DFT results

Al₅Zn₃Ca₂ (P4̄m2, No. 115); r2SCAN meta-GGA; average Ca Bader charge 1.37 e; average Zn Bader charge -0.95 e; average Al Bader charge 0.02 e
Cd₂BO₃F (Pnma, No. 62); r2SCAN meta-GGA; theoretical band-gap energy 2.31 eV
Zn4O(PO4)2 (P21); r2SCAN meta-GGA; hull distance 8 meV per atom; cohesive energy Ec 4.61 eV atom⁻¹; mass per unit volume 4.68 g cm⁻³
Al₂ZrSc (Amm2, No. 38); r2SCAN meta-GGA; N(EF) 0.71 per eV per atom
CrCaF₅ (P2₁/c, No. 14); r2SCAN+U; Cr 3d electron count per atom (filled states) 3.8; occupied Cr 3d band center relative to the valence band maximum -2.21 eV; F 2p electron count per atom (filled states) 5.7; occupied F 2p band center relative to the valence band maximum -3.69 eV
Rb₄Mo₅O₁₅(SeO₃)₂·2H₂O (C2, No. 5); r2SCAN + spin-orbit coupling; electronic band gap at the r2SCAN+SOC level 3.11 eV
C₁₆H₁₂N₂O₅ (P1̄, No. 2); r2SCAN+rVV10; hull distance 318 meV per atom; cohesive energy Ec 5.20 eV atom⁻¹; mass per unit volume 1.57 g cm⁻³
Au₂Mg₃Sr₂ (C2/m, No. 12); r2SCAN meta-GGA; ρλ product along the least favorable axis 26.9 ×10⁻¹⁶ Ω m²
YZrGe (P4/nmm); r2SCAN meta-GGA; average interband ε₂ between 800 and 2500 nm 23
SnHgCu₂Te₄ (I4̄2m, No. 121); r2SCAN+rVV10; bulk modulus B0 52 GPa
Ag₂Pd₃Y₂ (C2/m, No. 12); r2SCAN meta-GGA; ρλ product along the least favorable axis 24.0 ×10⁻¹⁶ Ω m²
RbAsO₂ (rubidium metaarsenite) (Pbcm, No. 57); r2SCAN meta-GGA; shear modulus 12.3 GPa; E-modulus 30.9 GPa; Poisson ratio (ν) 0.26; mass per unit volume 4.01 g cm⁻³; K 18.3 GPa; elastic anisotropy (universal index) 6.0
Mg₃BO₅H₂F (Pm, No. 6); HSE06 hybrid DFT; theoretical band-gap energy 5.81 eV
Ga₃AuHf₂ (Cm, No. 8); r2SCAN meta-GGA; N(EF) 0.40 per eV per atom
Ag₃TlNa₂Cl₆ (C2/m, No. 12); r2SCAN+rVV10; NN Ag–Cl separation 2.65 Å; NN Na–Cl separation 2.76 Å; NN Tl–Cl separation 3.04 Å
HfIrPtZn (I-4m2); r2SCAN meta-GGA; unscreened plasma energy of the conduction electrons 5.74 eV; lowest principal unscreened plasma frequency 3.44 eV; lowest bulk plasmon energy 15.30 eV; absorptance averaged over the solar spectrum in the opaque limit 43 %; daylight transmission at 10 nm thickness 21 %; width of the photon-energy range with hyperbolic dispersion 0.62 eV
Sr4LaTi5O15 (C2/m); r2SCAN+U; second-order elastic constant C11 347 GPa; second-order elastic constant C12 113 GPa; second-order elastic constant C13 112 GPa; second-order elastic constant C22 337 GPa; second-order elastic constant C23 115 GPa; second-order elastic constant C33 341 GPa
C₂₆H₁₀N₄S₄ (P1̄, No. 2); HSE06 hybrid DFT; theoretical Eg (direct) 0.94 eV; bandgap calculated with spin–orbit coupling (SOC) 0.93 eV
Sn₃Pt₄NiBa₂ (P4̄m2, No. 115); r2SCAN meta-GGA; logarithmic derivative of the magnetic moment with respect to volume 1.45; K 89.8 GPa
Al₆Ga₃Ag₂ (R3̄m, No. 166); r2SCAN meta-GGA; V/N 16.5 Å³ per atom
C12H8CuN6O7 (C2/c); r2SCAN+rVV10; on-site magnetic moment m_Cu 0.65 μ_B
Pt₄La₃Ca₃ (Amm2, No. 38); r2SCAN meta-GGA; absorption cross section per particle volume (C_abs/V) for a small sphere immersed in water, 400 to 700 nm 21 μm²/μm³; absorption cross section per particle volume (C_abs/V) for a small sphere immersed in water, 700 to 1350 nm 5.9 μm²/μm³
NpScAgSe₄ (Imma, No. 74); r2SCAN+rVV10; b-axis electron effective mass 7.6 m0; electron effective mass along c 16 m0; electron effective mass along a 31 m0
Zn₂Pt₅Si (Pbam, No. 55); r2SCAN meta-GGA; bulk modulus B0 218 GPa